Crystal, Space group, Functional, IPA optical dielectric constant, Abbe coefficient, Variation of the optical absorption onset with polarisation [eV], Absorption coefficient at 589 nm [per μm]
monoclinic TiTa₂O₇, "Cm, monoclinic", r2SCAN with independent particles and HSE06's gap, 4.43, 24.1, 0.31, 0.00